First-principles data

At the r²SCAN ΔSCF level, an O atom (neighbours Ga at 1.87 Å (which has 4 O), Ga at 1.87 Å (4 O), In at 2.13 Å (4 O); 2.81 Å from the defect) at an O vacancy holding one H (charge +1; as H on metal; the missing O was bonded to 3 In and 1 Ga; nearest metals In at 2.2 Å, Ga at 2.3 Å, In at 2.3 Å, In at 2.7 Å and Ga at 3.6 Å) in non-crystalline InGaZnO₄ (remark: not checked against measurements; a learned potential made the glass; without the cell's charged background, about 0.2 eV higher per unit of positive charge) shows a core-level O 1s binding-energy shift (relative to its element's mean in the defect-free film) of 0.41 eV.